DFT results

According to DFT-r2SCAN, RhGa on β-Ga2O3(100) has an interfacial energy γ of 0.73 J/m².
At the r2SCAN+rVV10 level, Ga(010) on BP(110) (remark: this method failed its lab check) shows a work of separation W_sep of 2.23 J/m², a work of adhesion Wad (at most 2γ_metal) of 2.23 J/m² and a contact angle of 47 °.